DFT results

| Crystal | Case | Functional | Remark | Result |
|---|---|---|---|---|
| splitting of an adsorbed C<sub>2</sub>H<sub>6</sub> molecule into 2 CH<sub>3</sub> adspecies on Mo(110) | - | harmonic transition-state theory on optB88-vdW//rev-vdW-DF2 | the same calculation in rev-vdW-DF2 missed its lab check on barriers; only an estimate, as no saddle converged | log10 of the forward rate constant in s⁻¹ (200 °C) -2.9; log10 of the forward rate constant in s⁻¹ (300 °C) -0.7; log10 of the forward rate constant in s⁻¹ (400 °C) 0.9; log10 of the backward rate constant in s⁻¹ (300 °C, per site at unit coverages) -6.5; log10 of the reaction probability per collision from the gas (300 °C) -12.3 |
| reaction Ru(Me-amd)* + H* → Ru* + HMe-amd* on Ru(10-15) | HMe-amd: N,N'-dimethylacetamidine, Me-amd: N,N'-dimethylacetamidinate | harmonic transition-state theory on RPBE//rev-vdW-DF2 | the saddle is only one stage's, and another may be higher; DFT didn't follow the whole path | log10 of the forward rate constant in s⁻¹ (200 °C, per site at unit coverages) -10.3; log10 of the forward rate constant in s⁻¹ (300 °C, per site at unit coverages) -6.5; log10 of the forward rate constant in s⁻¹ (400 °C, per site at unit coverages) -3.8; log10 of the backward rate constant in s⁻¹ (300 °C, per site at unit coverages) -0.2 |